Simulation summary

At the r²SCAN level, BaNb2O3(PO4)2 (R-3c) shows a largest principal value of the r2SCAN BTE lattice thermal conductivity tensor at 300 K of 1.70 W m-1 K-1.
At the r²SCAN level, NbO(AsO4) (P4/n) shows a largest principal value of the r2SCAN BTE lattice thermal conductivity tensor at 300 K of 10.86 W m-1 K-1.
According to r²SCAN, RuTeSe (P2_13) has a largest principal value of the r2SCAN BTE lattice thermal conductivity tensor at 300 K of 15.02 W m-1 K-1.
At the r²SCAN level, Na2ZnGeO4 (Pc) shows a largest principal value of the r2SCAN BTE lattice thermal conductivity tensor at 300 K of 7.65 W m-1 K-1.
According to r²SCAN, Ce2ThO6 (Immm) has a largest principal value of the r2SCAN BTE lattice thermal conductivity tensor at 300 K of 9.70 W m-1 K-1.
According to r2SCAN+rVV10, Ba3In2P4 (C2/c) has a largest principal value of the r2SCAN BTE lattice thermal conductivity tensor at 300 K of 1.73 W m-1 K-1.
At the r²SCAN level, Na2PdO2 (Immm) shows a largest principal value of the r2SCAN BTE lattice thermal conductivity tensor at 300 K of 44.97 W m-1 K-1.
According to r²SCAN, CaAlO(BO3) (Ccc2) has a largest principal value of the r2SCAN BTE lattice thermal conductivity tensor at 300 K of 4.61 W m-1 K-1.
According to r²SCAN, KSb (P2_1/c) has a largest principal value of the r2SCAN BTE lattice thermal conductivity tensor at 300 K of 0.85 W m-1 K-1.
According to r2SCAN+rVV10, molybdenum(III) oxide (Mo2O3) (P4/mbm) (temperature: 300, grain: 20) (remark: without scattering by electrons; metallic, and in good metals electrons carry most of the heat; the lattice part leaves out scattering by electrons, so may be too high) has a largest principal value of the r2SCAN BTE lattice thermal conductivity tensor at 300 K of 22.24 W m-1 K-1, a κ_L (avg., isotopically pure, 300 K, r2SCAN-BTE) of 14.63 W m-1 K-1, a r2SCAN phonon thermal conductivity in the a direction at 300 K from Boltzmann transport theory of 10.10 W m-1 K-1, a lattice thermal conductivity along the b axis at 300 K (BTE, r2SCAN) of 10.10 W m-1 K-1 and a lattice thermal conductivity κ_L in the c direction at 300 K from the phonon BTE with the r2SCAN functional of 22.24 W m-1 K-1.
According to r2SCAN+rVV10, γ-Sr2GeSe4 has a largest principal value of the r2SCAN BTE lattice thermal conductivity tensor at 300 K of 0.64 W m-1 K-1.
At the r2SCAN+rVV10 level, AgGaTe2 (I-42d) shows a largest principal value of the r2SCAN BTE lattice thermal conductivity tensor at 300 K of 1.59 W m-1 K-1 and an increase in lattice thermal conductivity on isotopic purification at 300 K (dispersion-corrected r2SCAN) of 0.57 %.
According to r²SCAN, La3YO6 (R-3) has a largest principal value of the r2SCAN BTE lattice thermal conductivity tensor at 300 K of 7.62 W m-1 K-1.
At the r²SCAN level, CdAlSbTe (Pmn2_1) (temperature: 300) shows a largest principal value of the r2SCAN BTE lattice thermal conductivity tensor at 300 K of 6.92 W m-1 K-1, a κ_L (avg., isotopically pure, 300 K, r2SCAN-BTE) of 5.63 W m-1 K-1, a r2SCAN BTE 4ph share of heat-carrying phonon scattering at T = 300 K of 16.5 %, a phonon MFP at 50% of cumulative κ_L at 300 K from the Boltzmann transport equation with r2SCAN of 155.8 nm, a r2SCAN phonon thermal conductivity in the a direction at 300 K from Boltzmann transport theory of 6.92 W m-1 K-1 and a lattice thermal conductivity along the b axis at 300 K (BTE, r2SCAN) of 4.32 W m-1 K-1.
At the r²SCAN level, magnesium selenite (MgSeO3) (Pnma) shows a largest principal value of the r2SCAN BTE lattice thermal conductivity tensor at 300 K of 6.28 W m-1 K-1.
According to r²SCAN, GeSi2O6 (C2/c) has a largest principal value of the r2SCAN BTE lattice thermal conductivity tensor at 300 K of 4.95 W m-1 K-1.
According to r²SCAN, defect chalcopyrite HgIn2Te4 has a largest principal value of the r2SCAN BTE lattice thermal conductivity tensor at 300 K of 1.55 W m-1 K-1 and a relative increase in r²SCAN κ_lat at T = 300 K on removing phonon-isotope scattering of 0.6 %.
According to r²SCAN, Mg2GeSiN4 (Pmn21) has a largest principal value of the r2SCAN BTE lattice thermal conductivity tensor at 300 K of 75.03 W m-1 K-1.
According to r²SCAN, pyrochlore Y2Ge2O7 (Fd-3m) has a largest principal value of the r2SCAN BTE lattice thermal conductivity tensor at 300 K of 7.61 W m-1 K-1.
At the r2SCAN+rVV10 level, Mg5SeS4 (I4/m) (temperature: 300) shows a largest principal value of the r2SCAN BTE lattice thermal conductivity tensor at 300 K of 7.82 W m-1 K-1, a κ_L (avg., isotopically pure, 300 K, r2SCAN-BTE) of 7.31 W m-1 K-1, a r2SCAN BTE 4ph share of heat-carrying phonon scattering at T = 300 K of 10.1 %, a phonon MFP at 50% of cumulative κ_L at 300 K from the Boltzmann transport equation with r2SCAN of 48.4 nm, a r2SCAN phonon thermal conductivity in the a direction at 300 K from Boltzmann transport theory of 6.81 W m-1 K-1 and a lattice thermal conductivity along the b axis at 300 K (BTE, r2SCAN) of 6.81 W m-1 K-1.
At the r2SCAN+rVV10 level, AgMg2InSe4 (Cm) shows a largest principal value of the r2SCAN BTE lattice thermal conductivity tensor at 300 K of 1.50 W m-1 K-1.
According to r²SCAN, Mg6SeS5 (C2/m) has a largest principal value of the r2SCAN BTE lattice thermal conductivity tensor at 300 K of 6.67 W m-1 K-1.
At the r²SCAN level, RaNb2O3(PO4)2 (R-3c) shows a largest principal value of the r2SCAN BTE lattice thermal conductivity tensor at 300 K of 1.80 W m-1 K-1.
At the r2SCAN+rVV10 level, MgZn2P2 (P-3m1) shows a largest principal value of the r2SCAN BTE lattice thermal conductivity tensor at 300 K of 4.34 W m-1 K-1.
According to r²SCAN, Sc2Se2S (C2/m) has a largest principal value of the r2SCAN BTE lattice thermal conductivity tensor at 300 K of 4.52 W m-1 K-1, a κ_L (avg., isotopically pure, 300 K, r2SCAN-BTE) of 4.32 W m-1 K-1, a r2SCAN BTE 4ph share of heat-carrying phonon scattering at T = 300 K of 4.7 %, a phonon MFP at 50% of cumulative κ_L at 300 K from the Boltzmann transport equation with r2SCAN of 32.5 nm, a r2SCAN phonon thermal conductivity in the a direction at 300 K from Boltzmann transport theory of 4.49 W m-1 K-1 and a lattice thermal conductivity along the b axis at 300 K (BTE, r2SCAN) of 4.38 W m-1 K-1.
According to r2SCAN+rVV10, Ta2Pd3Se8 (Pbam) has a largest principal value of the r2SCAN BTE lattice thermal conductivity tensor at 300 K of 20.66 W m-1 K-1.
At the r2SCAN+rVV10 level, Sr4SiAs4 (P-43n) shows a largest principal value of the r2SCAN BTE lattice thermal conductivity tensor at 300 K of 2.24 W m-1 K-1.
At the r²SCAN level, Mg2Zr5O12 (P-1) shows a largest principal value of the r2SCAN BTE lattice thermal conductivity tensor at 300 K of 2.91 W m-1 K-1.
According to r2SCAN+rVV10, InSiTe3 (P-31m) has a largest principal value of the r2SCAN BTE lattice thermal conductivity tensor at 300 K of 2.47 W m-1 K-1.
According to r²SCAN, ZnAlSbTe (Pmn2_1) (temperature: 300, grain: 20) has a largest principal value of the r2SCAN BTE lattice thermal conductivity tensor at 300 K of 14.98 W m-1 K-1, a κ_L (avg., isotopically pure, 300 K, r2SCAN-BTE) of 14.79 W m-1 K-1, a r2SCAN BTE 4ph share of heat-carrying phonon scattering at T = 300 K of 13.9 %, a phonon MFP at 50% of cumulative κ_L at 300 K from the Boltzmann transport equation with r2SCAN of 204.3 nm, a r2SCAN phonon thermal conductivity in the a direction at 300 K from Boltzmann transport theory of 14.98 W m-1 K-1 and a lattice thermal conductivity along the b axis at 300 K (BTE, r2SCAN) of 14.16 W m-1 K-1.
At the r²SCAN level, Zn3Te2Se (Cc) shows a largest principal value of the r2SCAN BTE lattice thermal conductivity tensor at 300 K of 11.07 W m-1 K-1 and a relative increase in r²SCAN κ_lat at T = 300 K on removing phonon-isotope scattering of 3.3 %.
At the r²SCAN level, Mg4CdSe5 (P3m1) shows a largest principal value of the r2SCAN BTE lattice thermal conductivity tensor at 300 K of 10.94 W m-1 K-1.